vdW-DF2 run on Ca4PbTe5 in I4/mmm, (100) surface, film 9.0 angstroms in thickness finished: VBM depth below vacuum = 4.9 eV
BEEF-vdW run on Sc3Ag2Ga4 in C2/m finished: average DOS within approximately ±0.2 eV of the Fermi level = 0.602 states/eV per atom
r2SCAN run on Ag3In2La in P6_3/mmc, (10-10) surface, film 12.4 angstroms in thickness (remark: doubtful) finished: average DOS within approximately ±0.2 eV of the Fermi level = 0.454 states/eV per atom
r2SCAN run on ordered In0.25Al0.75P0.25As0.75 in P3m1 finished: a = 4.042 Å, unit-cell parameter c = 26.65 Å
r2SCAN run on Ge4NbW in C2/m finished: average DOS within approximately ±0.2 eV of the Fermi level = 0.271 states/eV per atom
v2-sregTM run on CoSiZr in P4/nmm, (100) surface, film 16.7 angstroms in thickness finished: average DOS within approximately ±0.2 eV of the Fermi level = 0.736 states/eV per atom
AM05 run on CRu2YZn2 in P4/mmm, Cl substitutional on C, sublattice concentration 1/4 (remark: doubtful: it includes the strain energy of another functional's geometry) finished: substitution energy E_sub = 1.0 eV
r2SCAN-L run on Ga2PdRhSc4 in R-3m, W substitutional on Sc (next to 4 Ga, 3 Pd and 1 Rh), sublattice concentration 1/16 (remark: doubtful: it includes the strain energy of another functional's geometry) finished: substitution energy E_sub = 2.5 eV
PET-OMat-S (machine-learned potential) run on AlCu3Ti2 in Cmmm, (010) surface, film 6.3 angstroms in thickness finished: surface energy = 1.8 J/m^2
r2SCAN run on AlIn3Mo2Sc in Fmm2 finished: S-wave velocity of the polycrystalline material = 2.896 km s⁻¹, ΘD (elastic) = 359.3 K
PBEsol run on ordered Sc3AsTe1.5Se0.5 in C2/m finished: average DOS within approximately ±0.4 eV of the Fermi level = 0.488 states/eV per atom
LDA run on HfZrVSe6 in R3 finished: volume per atom = 22 Å3/atom
LDA run on Ca3Ga3Ge2Pd in P31m finished: average DOS within approximately ±0.4 eV of the Fermi level = 0.369 states/eV per atom
PBEsol run on C8Hf3NbTa4 in P2/m, Zr substitutional on Ta (site 1 of 3), sublattice concentration 1/8 finished: substitution energy E_sub = -0.3 eV
r2SCAN+SOC run on Pt9ZnSn2 in P4/mmm, Bi substituting for Sn, 1 in 8 (remark: doubtful: it includes the strain energy of another functional's geometry) finished: substitution energy E_sub = 1.7 eV
LDA run on FeN2 in Pnnm, (010) surface, film 9.1 angstroms in thickness (remark: doubtful: it includes the strain energy of another functional's geometry) finished: surface energy = 1.5 J/m^2
LDA run on Zr4CN3 in P-1, neutral Zr vacancy (site 5 of 5), 32-atom cell finished: average DOS within approximately ±0.4 eV of the Fermi level = 0.243 states/eV per atom
HISS run on NiPt7 in Fm-3m (remark: doubtful: the cells may be in different spin or electronic states, so their differences needn't come from the stated change) finished: average DOS within approximately ±0.4 eV of the Fermi level = 0.677 states/eV per atom, electron spin polarization in an energy window around EF = -59.55 %, largest local spin magnetic moment μ_spin = 1.299 Bohr magnetons
r2SCAN+rVV10 run on ordered Cd0.5Hg0.5S in Pmc2_1, (010) surface, film 14.3 angstroms in thickness finished: electron affinity χ = 5.0 eV
HSE06 run on Cr2MnZnF8 in C2/m (remark: not the ground state) finished: net spin moment = 1.1 Bohr magnetons per atom
LDA run on Co4Fe in P-3m1, Ru substitutional on Fe, 25% Ru-doped finished: average DOS within approximately ±0.4 eV of the Fermi level = 1.335 states/eV per atom, electron spin polarization in an energy window around EF = -21.55 %, total spin magnetic moment of the cell = 30.84 Bohr magnetons, largest local spin magnetic moment μ_spin = 2.238 Bohr magnetons
mTASK run on Hf3TiS7Se in Cm, neutral S vacancy (site 6 of 7), 36-atom cell finished: total spin magnetic moment of the cell = 2 Bohr magnetons, largest local spin magnetic moment μ_spin = 0.830 Bohr magnetons
r2SCAN+SOC run on Ta4W3 in R-3m, vanadium substitutional on Ta (next to 5 Ta and 3 W), sublattice concentration 1/16 finished: average DOS within approximately ±0.4 eV of the Fermi level = 0.836 states/eV per atom
LDA run on NbS2Se2Sn in P-3m1, Bi substitutional on Sn, sublattice concentration 1/4 finished: average DOS within approximately ±0.4 eV of the Fermi level = 0.388 states/eV per atom